First-principles data

| Crystal | System | Method | Remark | Result |
|---|---|---|---|---|
| O atom adsorbed on Ir(211) at a CH₂CHCH₂ precoverage of 1.8 nm⁻² | lateral cell area: 1.09 nm² | rev-vdW-DF2 | this method missed its lab check on clean surfaces | formation energy (against H2O(g) and H2(g)) -0.10 eV; change in adsorption energy from the clean surface (positive if weaker) 0.10 eV |
| SiHI2 adsorbed on Si-terminated tetragonal MoSi2(112) precovered with 3.6 (Cp) per nm² | lateral cell area: 1.65 nm² | r²SCAN+rVV10//rev-vdW-DF2 | the same calculation in rev-vdW-DF2 missed its lab check on clean surfaces; the layer rearranges into a higher form than its reference, and a lower one may exist; the search may have missed a lower arrangement of the layer | formation energy (against HI(g), SiH4(g) and H2(g)) -1.43 eV |
| MoF/Mo₃Si(110) (Si-terminated, Si precoverage 14.8 nm⁻²) | lateral cell area: 1.35 nm² | r²SCAN+rVV10//rev-vdW-DF2 | the same calculation in rev-vdW-DF2 missed its lab check on clean surfaces; the surface itself rearranges; the layer has a lower arrangement that the search missed | formation energy (against Mo(s), HF(g) and H2(g)) -1.12 eV; change in adsorption energy from the clean surface (positive if weaker) -0.64 eV |
| CH₂CN/NiSi(111) adsorption system (Ni/Si-terminated, 2.6 Ni/nm² preadsorbed) | lateral cell area: 1.16 nm² | optB88-vdW//rev-vdW-DF2 | the same calculation in rev-vdW-DF2 missed its lab check on clean surfaces | formation energy (against CH4(g), NH3(g) and H2(g)) 2.49 eV; change in adsorption energy from the clean surface (positive if weaker) 0.52 eV |
| interface-adjacent As vacancy in the Al₂O₃/In₀.₅Ga₀.₅As(001) heterostructure with a cation-terminated In₀.₅Ga₀.₅As surface | 2.0 Å into the In0.5Ga0.5As from interface 1, the upper cation-terminated (001) face of In0.5Ga0.5As against Al2O3, at a site bonded to 2 Ga + 2 In, Fermi level at the VBM of In0.5Ga0.5As, against grey As | HSE06 | one site in one model; includes a wider rearrangement of the stack; not converged with the cell's size; not checked against measurements | formation energy (charge -3) 5.34 eV |
| adsorbed SiH₃SiHSiH₃ on the silicon-terminated (210) surface of HfSi (indexed with b < c < a) | - | optB88-vdW//rev-vdW-DF2 | the same calculation in rev-vdW-DF2 missed its lab check | formation energy (against SiH4(g) and H2(g)) -1.96 eV |
| oxygen interstitial near the heterointerface of an amorphous HfO₂ film on amorphous Al₂O₃ | 1.9 Å into the amorphous Al2O3 from interface 1, bonded to 1 Al + 2 Hf at charge +2, bonded to 2 Al + 1 Hf at charge -2, Fermi level at the VBM of amorphous HfO2, against O2 molecules | HISS | one site in one model; the defect moves or rebonds away from this site; its depth differs with its charge; not checked against measurements | formation energy (charge -1) 3.91 eV |
| atomic N adsorbed on Ru(0001) precovered with 1.3 hfac per nm² | 1.59 nm² cell, hfac: hexafluoroacetylacetonate | r²SCAN+rVV10//rev-vdW-DF2 | the same calculation in rev-vdW-DF2 missed its lab check on clean surfaces | formation energy (against NH3(g) and H2(g)) -0.42 eV |
| surface-bound Ni(CH₃N(CH₃)CH₂C(CH₃)O) on NiAl (100), Al-terminated | - | rev-vdW-DF2 | this method missed its lab check | formation energy (against Ni(s), CH4(g), H2O(g), NH3(g) and H2(g)) 2.22 eV |
| interstitial O in amorphous Ga-Zn-O with an Ga/Zn atomic ratio of 1/2 | site stable as a peroxide at charge 0, O coordinated by Ga (1.94 Å) and Ga (1.94 Å), its partner O by Zn (2.05 Å) and Zn (2.06 Å), with E_F at the CBM and the chemical potential taken from ½O₂ | HSE06 (relaxed in HSE06) | a learned potential made the glass; not checked against measurements, and a related check on crystals missed; one site in one model; a lower form exists; includes a lasting rearrangement of the glass | formation energy (charge -2) -2.09 eV |
| CH2CCHNCH adsorbed on Al/Cu-terminated θ-CuAl2(101) | - | r²SCAN+rVV10//rev-vdW-DF2 | the same calculation in rev-vdW-DF2 missed its lab check | formation energy (against CH4(g), NH3(g) and H2(g)) 6.06 eV |
| Ge vacancy near the interface of pseudomorphic Ge on Si(001) | Ge side of interface 1, depth 5.1 Å, site with 4 Ge neighbors, E_F = E_VBM of Ge, Ge reference | r²SCAN | one site in one model; not checked against measurements | formation energy (charge 0) 1.62 eV; formation energy (charge -1) 1.50 eV; formation energy (charge -2) 1.58 eV |
| interstitial H near the interface of SiO2 on Si0.75Ge0.25(110) strained to Si | 0.2 Å into the Si0.75Ge0.25 from interface 1, bonded to 1 Si at charge +1, bonded to 1 Si at charge -1, Fermi level at the VBM of Si0.75Ge0.25, against H2 molecules | HSE06 | one site in one model; its rebonding leaves an atom further out short of a bond; its depth differs with its charge; not checked against measurements | formation energy (charge -1) 1.82 eV |
| SiFI₂ on the Si-terminated ZrSi₂(021) surface (axes c < a < b) | - | optB88-vdW//rev-vdW-DF2 | the same calculation in rev-vdW-DF2 missed its lab check | formation energy (against HF(g), SiH4(g), HI(g) and H2(g)) -3.91 eV |
| hydrogen interstitial near the heterointerface of an amorphous Y₂O₃ film on amorphous SiO₂ | distance to interface 1 = 3.9 Å, in a-SiO₂, CN(O) = 1 at q = +1, CN(Si) = 1 at q = -1, E_F - E_VBM(a-Y₂O₃) = 0, μ referenced to H₂ molecules | HISS | one site in one model; not checked against measurements | formation energy (charge +1) -1.99 eV; formation energy (charge 0) 2.27 eV |
| phosphorus adatom on the silicon-terminated Mo₅Si₃(110) surface | - | r²SCAN+rVV10//rev-vdW-DF2 | the same calculation in rev-vdW-DF2 missed its lab check | formation energy (against PH3(g) and H2(g)) -1.36 eV |
| OH adsorbed on the (111) face of rhodium with an existing adlayer of 1.9 EtCp/nm² | lateral cell area: 1.57 nm² | optB88-vdW//rev-vdW-DF2 | the same calculation in rev-vdW-DF2 missed its lab check on clean surfaces | formation energy (against H2O(g) and H2(g)) -0.09 eV |
| an O vacancy near the interface of amorphous La2O3 on amorphous HfO2 | 2.3 Å into the amorphous HfO2 from interface 1, at a site bonded to 3 Hf, Fermi level at the VBM of amorphous La2O3, against O2 molecules | HSE06 | one site in one model; not checked against measurements | formation energy (charge +1) 2.07 eV; formation energy (charge 0) 5.65 eV |
| H_ad on the Si-terminated TaSi₂(101̄2) slab already bearing 7.9 CH₃ adsorbates per nm² | lateral cell area: 1.53 nm² | RPBE//rev-vdW-DF2 | the same calculation in rev-vdW-DF2 missed its lab check on clean surfaces; the surface itself rearranges; the layer has a lower arrangement that the search missed | formation energy (against H2(g)) -0.49 eV; change in adsorption energy from the clean surface (positive if weaker) -0.27 eV |
| H* on N-precovered, Si-terminated tetragonal WSi₂(112) (9.6 N/nm²) | lateral cell area: 1.24 nm² | r²SCAN+rVV10//rev-vdW-DF2 | the same calculation in rev-vdW-DF2 missed its lab check on clean surfaces; the surface itself rearranges; the layer has a lower arrangement that the search missed; may include a further rebuilding of the surface | formation energy (against H2(g)) -1.41 eV; change in adsorption energy from the clean surface (positive if weaker) -0.72 eV |
| V_Si near the interface of Hf₀.₅Zr₀.₅O₂/SiO₂ on Si(001) | d = 1.7 Å into Si, interface 1, upper Si (001)/SiO₂, 4 Si neighbours bonded to the site, E_F = VBM(Si), referenced to Si | HSE06 | one site in one model; a nearby site is lower; a lower state of another sort isn't counted; the defect moves or rebonds away from this site; includes a wider rearrangement of the stack; not checked against measurements | formation energy (charge +1) 3.14 eV |
| interstitial O in amorphous In-Ga-Zn oxide (In:Ga:Zn = 3:1:1) | at a site where it rests at charge 0 as a peroxide ion, with O bonded to Zn at 1.97 Å, Ga at 2.04 Å, and O bonded to In at 2.09 Å, In at 2.19 Å, Fermi level at the conduction band minimum, against ½O2 | HSE06 | a learned potential made the glass; not checked against measurements, and a related check on crystals missed; one site in one model; includes a lasting rearrangement of the glass | formation energy (charge -2) -0.31 eV |
| gallium vacancy near the heterointerface of pseudomorphic Al₀.₅Ga₀.₅N grown on GaN(0001) | 4.1 Å into the Al0.5Ga0.5N from interface 1, the Ga face, (0001), of GaN against Al0.5Ga0.5N, at a site bonded to 4 N, Fermi level at the VBM of GaN, against α-Ga | r²SCAN | one site in one model; a broken-symmetry spin state; not checked against measurements | formation energy (charge +1) 7.44 eV |
| interstitial Cl in amorphous In-Ga-O with an In/Ga atomic ratio of 1/2 | where at net charge -1 it sits as a chloride ion forming a 2.45 Å Cl–Ga bond plus 2.84 Å and 2.99 Å Cl–In bonds, electron chemical potential at the CBM, referred to (1/2)Cl₂ | HISS | a learned potential made the glass; not checked against measurements; one site in one model; includes a lasting rearrangement of the glass | formation energy (charge -1) -1.25 eV |